Simulation summary

r2SCAN meta-GGA gives Sr₃Si₂O₇ in I4/mmm, No. 139 a calculated electronic band gap of 4.7 eV.
r2SCAN meta-GGA gives PdF₄ in R-3, No. 148 a mass density of 4.68 g/cm^3 and a cohesive energy of 2.81 eV atom⁻¹.
r2SCAN meta-GGA predicts that Hf₄Zr₃N in Pm, No. 6 has a formation energy per atom of -0.5 eV atom⁻¹.
r2SCAN meta-GGA gives Na₄Mn₂Sc₃RhO₁₀ in Cm, No. 8 a net spin moment of 0.0 Bohr magnetons per atom.
r2SCAN meta-GGA gives the (001) surface of ZrOS in Pnma an ionization potential (IP) of 7.0 eV.
r2SCAN+rVV10 gives CdTe2 in Pa-3 a net spin moment of 0.0 Bohr magnetons per atom.
r2SCAN+rVV10 gives PtOF₂ in Pnnm, No. 58 a mass density of 8.81 g/cm^3, an energy above the lowest-energy combination of other phases of 4 meV atom⁻¹ and a cohesive energy of 3.85 eV atom⁻¹.
HSE06 hybrid DFT predicts that VBO₄ in I4₁/amd, No. 141 has a net spin moment of 0.0 Bohr magnetons per atom.
r2SCAN meta-GGA predicts that perovskite SrIrO₃ in Pnma, No. 62 has a cell volume per atom of 12 Å3/atom.
r2SCAN meta-GGA predicts that Tl₂MoSe₄ in P2₁/c, No. 14 has a formation energy per atom of -0.5 eV atom⁻¹.
r2SCAN+U+rVV10 gives BiCuNi₂O₆ in R-3, No. 148 a formation energy per atom of -1.0 eV atom⁻¹.
r2SCAN+rVV10 gives Bi₂TaO₅ in P2₁/c, No. 14 a mass density of 9.34 g/cm^3, an energy above the lowest-energy combination of other phases of 118 meV atom⁻¹ and a cohesive energy of 5.49 eV atom⁻¹.
r2SCAN meta-GGA gives CaIrO₄ in Pbcn, No. 60 a bulk modulus of 96 GPa.
r2SCAN+rVV10 gives Ni3GeS5 in P-1 a formation energy per atom of -0.5 eV atom⁻¹.
r2SCAN+rVV10 gives Th₆Ir₂O₈H₉ in P4/m, No. 83 a bulk modulus of 158 GPa.
r2SCAN+rVV10 predicts that Ni₂Sb₂Se₅ in P2₁/m, No. 11 has a net spin moment of 0.0 Bohr magnetons per atom.
r2SCAN meta-GGA predicts that Mn₃Al in I4/mmm, No. 139 has a net spin moment of 0.5 Bohr magnetons per atom.
r2SCAN meta-GGA gives Fe₄Ni₂Pt in Cmmm, No. 65 a mass density of 10.49 g/cm^3, an energy above the lowest-energy combination of other phases of 24 meV atom⁻¹ and a D(EF) of 0.72 per eV per atom.
DFT (PBEsol) gives Fe₃ZnAl₄ in Im-3m, No. 229 a cell volume per atom of 12 Å3/atom.
r2SCAN meta-GGA predicts that BaYO(BO₃) in C2, No. 5 has a mass density of 4.88 g/cm^3, an energy above the lowest-energy combination of other phases of 89 meV atom⁻¹ and a cohesive energy of 6.63 eV atom⁻¹.
r2SCAN meta-GGA gives La₃YO₆ in P-3m1, No. 164 (NM calculation) a cell volume per atom of 16 Å3/atom.
r2SCAN+U predicts that natisite-type Li₂VSiO₅ has a rigidity modulus of 68 GPa and an E of 169 GPa.
r2SCAN meta-GGA predicts that KNaVMoO₆ in P4/nmm, No. 129 (remark: the magnetic order is undecided) has a net spin moment of 0.0 Bohr magnetons per atom.
r2SCAN+rVV10 gives CrHfTiO₇ in P-3, No. 147 a net spin moment of 0.0 Bohr magnetons per atom.